With RPBE//rev-vdW-DF2, we obtain for deposition of solid Mo from gaseous Mo(PF3)6 and HCOOH by Mo(PF3)6 + 18 HCOOH → Mo + 18 CO2 + 6 PH3 + 18 HF, with all other species gaseous (remark: this method missed its lab check, putting depositions too far uphill) a ΔE_rxn (electronic) of 5.83 eV, a reaction free energy at 200 °C with each gas at 1 bar of -11.39 eV, a reaction free energy at 300 °C with each gas at 1 bar of -14.49 eV and a reaction free energy at 400 °C with each gas at 1 bar of -17.61 eV.

With rev-vdW-DF2, we obtain for the reaction Rh(acac)(CO)2(g) + 3/4 chd(g) → Rh(s) + 5/4 C6H6(g) + 4 CO(g) + 11/4 H2(g) (acac: acetylacetonate, chd: 1,3-cyclohexadiene) (remark: this method missed its lab check, putting depositions too far uphill) a ΔE_rxn (electronic) of 4.31 eV, a reaction free energy at 200 °C with each gas at 1 bar of -0.52 eV, a reaction free energy at 300 °C with each gas at 1 bar of -1.36 eV and a reaction free energy at 400 °C with each gas at 1 bar of -2.20 eV.